* compacted amorphous SiO2, reaction Si-O + HCl → Si-Cl + H-O of one molecule with one Si-O bond, initial state with the molecule next to one representative site: d(Si–O) = 1.62 Å, ∠Si–O–Si = 139°, attacked Si neighbors 4 O, leaving O neighbors 2 Si: r2SCAN+rVV10 (remark: the glass is a bond-switching model) Si–O distance (attacked atom to leaving atom) 1.62 Å, Si(attacked)–Cl(molecule) distance 3.93 Å, distance between the Cl of the molecule and the transferred H 1.29 Å, d(O_leaving–H_transferred) 4.78 Å